Calculated properties

Compound, Symmetry, System, Theory, Remark, Result
SnWO5, Pmc21, -2% uniaxial strain parallel to [001], r²SCAN, -, strain energy per atom 0.735 meV/atom; uniaxial normal stress (compression negative) -0.749 GPa
In2SbBi, R3m, (0001) in-plane biaxial strain of -1.6%, PBE+D3(BJ), -, strain energy per atom 4.648 meV/atom; mean in-plane stress σ∥ (positive = tensile) -1.275 GPa
cubic barium titanate, -, "(111) biaxial strain, ε∥ = -3%, ε⊥ = 0", PBE, -, strain energy per atom 33.16 meV/atom; mean in-plane stress σ∥ (positive = tensile) -14.11 GPa
tetragonal zircon BiVO4, I41/amd, +2.4% biaxial strain in the (001) plane, MACE-MPA-0 (machine-learned potential), -, strain energy per atom 7.734 meV/atom; mean in-plane stress σ∥ (positive = tensile) 3.211 GPa
ordered Ga0.25Al0.75P0.25Sb0.25As0.5, Amm2, "(001) biaxial strain, ε∥ = +3.6%, ε⊥ = 0", SevenNet-0+D3(BJ) (machine-learned potential), -, strain energy per atom 27.03 meV/atom; mean in-plane stress σ∥ (positive = tensile) 4.763 GPa
Ni3Ag2CuSn2, Pm, "+1.5% biaxial strain in the (010) plane, other dimensions held", MACE-MPA-0 (machine-learned potential), -, strain energy per atom 4.621 meV/atom; mean in-plane stress σ∥ (positive = tensile) 3.064 GPa
silica, P6222, (10-10) in-plane biaxial strain of +2%, non-SCC DFTB (tight binding), -, strain energy per atom 6.980 meV/atom; mean in-plane stress σ∥ (positive = tensile) 4.286 GPa
RuPtNi2Ge4, Pm, +1.5% biaxial strain in the (010) plane, LAK, doubtful, strain energy per atom 5.115 meV/atom
Si3As3N, P63/m, "(0001) biaxial strain, ε∥ = +3%, ε⊥ = 0", PBEsol, -, strain energy per atom 17.67 meV/atom; mean in-plane stress σ∥ (positive = tensile) 4.491 GPa
RbN2, I4/mmm, (100) in-plane biaxial strain of +0.75%, PET-OMat-S (machine-learned potential), -, strain energy per atom 0.346 meV/atom; mean in-plane stress σ∥ (positive = tensile) 0.276 GPa
Tc2Al, I4/mmm, -2.25% uniaxial strain along [001], PET-OMAD-S (machine-learned potential), -, strain energy per atom 2.542 meV/atom; uniaxial normal stress (compression negative) -2.726 GPa
MgZnO2, R-3m, -0.75% biaxial strain in the (0001) plane, rigid-ion Morse (force field), -, strain energy per atom 1.239 meV/atom; mean in-plane stress σ∥ (positive = tensile) -2.876 GPa